{"formula": "decomposition of surface-bound OOH to surface-bound OH and oxygen adatom on Ru(0001)", "xc": "harmonic transition-state theory on optB88-vdW//rev-vdW-DF2", "remark": "the same calculation in rev-vdW-DF2 missed its lab check on barriers; a bond is so stretched that an adsorbate may be little more than its pieces; the path may not begin at the reactant's pose; no saddle was found on the path", "decadic logarithm of the forward rate coefficient in s⁻¹ at 200 °C": 12.9, "decadic logarithm of the forward rate coefficient in s⁻¹ at 300 °C": 13.0, "decadic logarithm of the forward rate coefficient in s⁻¹ at 400 °C": 13.1}
{"formula": "decomposition of surface-bound NH2N to surface-bound NHN and hydrogen adatom on Rh(211)", "xc": "harmonic transition-state theory on r2SCAN+rVV10//rev-vdW-DF2", "remark": "the same calculation in rev-vdW-DF2 missed its lab check on barriers; the slab's lower magnetic state isn't used", "decadic logarithm of the forward rate coefficient in s⁻¹ at 200 °C": 8.2, "decadic logarithm of the forward rate coefficient in s⁻¹ at 300 °C": 8.9, "decadic logarithm of the forward rate coefficient in s⁻¹ at 400 °C": 9.5, "base-10 logarithm of the per-site reverse rate constant in s⁻¹ at 300 °C and unit coverages": 2.2}
{"formula": "elementary step Ta(NH)Cl2(ad) → TaCl2(ad) + NH(ad) on ε-TaN(10-11) terminated by N atoms", "xc": "harmonic transition-state theory on RPBE//rev-vdW-DF2", "remark": "the saddle has no imaginary mode on a rigid slab; the barrier may be far too high, as the path may not begin at the reactant's lowest pose", "decadic logarithm of the forward rate coefficient in s⁻¹ at 200 °C": 2.3, "decadic logarithm of the forward rate coefficient in s⁻¹ at 300 °C": 4.1, "decadic logarithm of the forward rate coefficient in s⁻¹ at 400 °C": 5.4, "base-10 logarithm of the per-site reverse rate constant in s⁻¹ at 300 °C and unit coverages": 7.4}
{"formula": "elementary step SiClF2* + * → SiClF* + F* on NiSi2(111) with Si termination", "xc": "harmonic transition-state theory on rev-vdW-DF2", "remark": "this method missed its lab check on barriers", "decadic logarithm of the forward rate coefficient in s⁻¹ at 200 °C": 1.9, "decadic logarithm of the forward rate coefficient in s⁻¹ at 300 °C": 3.7, "decadic logarithm of the forward rate coefficient in s⁻¹ at 400 °C": 5.0, "base-10 logarithm of the per-site reverse rate constant in s⁻¹ at 300 °C and unit coverages": 5.8}
{"formula": "elementary step Co(CH2CHCH2)(CO)* → Co(CH2CHCH2)* + CO* on CoAl(110) with mixed Al/Co termination", "xc": "harmonic transition-state theory on r2SCAN+rVV10//rev-vdW-DF2", "remark": "the same calculation in rev-vdW-DF2 missed its lab check on barriers; the energy of spin polarization is rev-vdW-DF2's; the program warned about an electronic state; may be too high, as its change with spin is borrowed; the slab's lower magnetic state isn't used", "decadic logarithm of the forward rate coefficient in s⁻¹ at 200 °C": 9.9, "decadic logarithm of the forward rate coefficient in s⁻¹ at 300 °C": 10.5, "decadic logarithm of the forward rate coefficient in s⁻¹ at 400 °C": 11.0, "base-10 logarithm of the per-site reverse rate constant in s⁻¹ at 300 °C and unit coverages": 7.1}
{"formula": "breakdown of COH already adsorbed on nickel (111) into OH* and adsorbed C", "xc": "harmonic transition-state theory on RPBE//rev-vdW-DF2", "decadic logarithm of the forward rate coefficient in s⁻¹ at 200 °C": -7.5, "decadic logarithm of the forward rate coefficient in s⁻¹ at 300 °C": -4.0, "decadic logarithm of the forward rate coefficient in s⁻¹ at 400 °C": -1.5, "base-10 logarithm of the per-site reverse rate constant in s⁻¹ at 300 °C and unit coverages": 2.8}
{"formula": "SiClF3* dissociation to SiF3* and Cl* on Mo/Si-terminated t-MoSi2(110)", "xc": "harmonic transition-state theory on optB88-vdW//rev-vdW-DF2", "remark": "the same calculation in rev-vdW-DF2 missed its lab check on barriers", "decadic logarithm of the forward rate coefficient in s⁻¹ at 200 °C": 8.5, "decadic logarithm of the forward rate coefficient in s⁻¹ at 300 °C": 9.2, "decadic logarithm of the forward rate coefficient in s⁻¹ at 400 °C": 9.6, "base-10 logarithm of the per-site reverse rate constant in s⁻¹ at 300 °C and unit coverages": -2.1, "log10 of the reactive sticking probability at 300 °C": -2.5}
{"formula": "reaction MoCp(CO)2(NO)* + O* → MoCp(CO)(NO)* + CO2* on Mo(321)", "xc": "harmonic transition-state theory on r2SCAN+rVV10//rev-vdW-DF2", "remark": "the same calculation in rev-vdW-DF2 missed its lab check on barriers; only an estimate, as no saddle converged; further bonds break past the saddle", "log10 of the forward reaction rate per site in s⁻¹ at unit coverages and 200 °C": -13.0, "log10 of the forward reaction rate per site in s⁻¹ at unit coverages and 300 °C": -8.0, "log10 of the forward reaction rate per site in s⁻¹ at unit coverages and 400 °C": -4.6, "base-10 logarithm of the per-site reverse rate constant in s⁻¹ at 300 °C and unit coverages": 0.7}
{"formula": "elementary step CH3CH2CH2C* + * → CH3CH2CHC* + H* on CoSi2(111) with Si termination", "xc": "harmonic transition-state theory on optB88-vdW//rev-vdW-DF2", "remark": "the same calculation in rev-vdW-DF2 missed its lab check on barriers", "decadic logarithm of the forward rate coefficient in s⁻¹ at 200 °C": 6.1, "decadic logarithm of the forward rate coefficient in s⁻¹ at 300 °C": 7.4, "decadic logarithm of the forward rate coefficient in s⁻¹ at 400 °C": 8.3, "base-10 logarithm of the per-site reverse rate constant in s⁻¹ at 300 °C and unit coverages": 5.3}
{"formula": "the reaction Al(CH3)2ClI* → Al(CH3)2I* + Cl* on Al-terminated γ-TiAl(110)", "xc": "harmonic transition-state theory on optB88-vdW//rev-vdW-DF2", "remark": "the same calculation in rev-vdW-DF2 missed its lab check on barriers; a lower path, on which other bonds change too, may exist; a reactant or product has no intact minimum; further bonds break past the saddle", "decadic logarithm of the forward rate coefficient in s⁻¹ at 200 °C": 4.2, "decadic logarithm of the forward rate coefficient in s⁻¹ at 300 °C": 5.8, "decadic logarithm of the forward rate coefficient in s⁻¹ at 400 °C": 6.9}
{"formula": "CH3C(CH3)O(ads) → CH3C(CH2)O(ads) + H(ads) on TiN(100) with mixed N/Ti termination", "xc": "harmonic transition-state theory on optB88-vdW//rev-vdW-DF2", "remark": "the same calculation in rev-vdW-DF2 missed its lab check on barriers", "decadic logarithm of the forward rate coefficient in s⁻¹ at 200 °C": 3.2, "decadic logarithm of the forward rate coefficient in s⁻¹ at 300 °C": 5.1, "decadic logarithm of the forward rate coefficient in s⁻¹ at 400 °C": 6.4, "base-10 logarithm of the per-site reverse rate constant in s⁻¹ at 300 °C and unit coverages": 3.7, "log10 of the reactive sticking probability at 300 °C": -3.7}
{"formula": "reaction Al(N(CH3)2)(dmap)* → Al(dmap)* + N(CH3)2* on Al/Ni-terminated NiAl(110)", "case": "dmap: 1-dimethylamino-2-propoxide", "xc": "harmonic transition-state theory on RPBE//rev-vdW-DF2", "decadic logarithm of the forward rate coefficient in s⁻¹ at 200 °C": 2.3, "decadic logarithm of the forward rate coefficient in s⁻¹ at 300 °C": 4.2, "decadic logarithm of the forward rate coefficient in s⁻¹ at 400 °C": 5.6, "base-10 logarithm of the per-site reverse rate constant in s⁻¹ at 300 °C and unit coverages": 8.0}
{"formula": "the reaction SiCl3N(CH3)2* → N(CH3)2* + SiCl3* on Si-terminated MnP-type RhSi(011) (axes b < a < c)", "xc": "harmonic transition-state theory on r2SCAN+rVV10//rev-vdW-DF2", "remark": "the same calculation in rev-vdW-DF2 missed its lab check on barriers; further bonds break past the saddle", "decadic logarithm of the forward rate coefficient in s⁻¹ at 200 °C": 6.9, "decadic logarithm of the forward rate coefficient in s⁻¹ at 300 °C": 7.8, "decadic logarithm of the forward rate coefficient in s⁻¹ at 400 °C": 8.5, "base-10 logarithm of the per-site reverse rate constant in s⁻¹ at 300 °C and unit coverages": 0.0, "log10 of the reactive sticking probability at 300 °C": -1.0}
{"formula": "cleavage of hydrogen from surface-bound SiHBr3, with SiBr3 and H both staying adsorbed, on C54-TiSi2(111) terminated by silicon", "xc": "harmonic transition-state theory on optB88-vdW//rev-vdW-DF2", "remark": "the same calculation in rev-vdW-DF2 missed its lab check on barriers; no saddle, as the path falls straight to the products", "decadic logarithm of the forward rate coefficient in s⁻¹ at 200 °C": 12.5, "decadic logarithm of the forward rate coefficient in s⁻¹ at 300 °C": 12.5, "decadic logarithm of the forward rate coefficient in s⁻¹ at 400 °C": 12.5, "base-10 logarithm of the per-site reverse rate constant in s⁻¹ at 300 °C and unit coverages": 5.6, "log10 of the reactive sticking probability at 300 °C": -0.2}
{"formula": "Al(CH3)3* + ScCl3* → Al(CH3)3Cl* + ScCl2* step on the (111) surface of Al3Sc with mixed Al/Sc termination", "xc": "harmonic transition-state theory on optB88-vdW//rev-vdW-DF2", "remark": "the same calculation in rev-vdW-DF2 missed its lab check on barriers; only an estimate, as no saddle converged", "log10 of the forward reaction rate per site in s⁻¹ at unit coverages and 200 °C": 0.2, "log10 of the forward reaction rate per site in s⁻¹ at unit coverages and 300 °C": 2.2, "log10 of the forward reaction rate per site in s⁻¹ at unit coverages and 400 °C": 3.6}
{"formula": "the reaction WO2I2* → WO2I* + I* on Si-terminated tetragonal WSi2(112)", "xc": "harmonic transition-state theory on RPBE//rev-vdW-DF2", "remark": "the surface itself rearranges; the saddle is mainly another motion than the bond's breaking", "decadic logarithm of the forward rate coefficient in s⁻¹ at 200 °C": 9.4, "decadic logarithm of the forward rate coefficient in s⁻¹ at 300 °C": 9.9, "decadic logarithm of the forward rate coefficient in s⁻¹ at 400 °C": 10.3}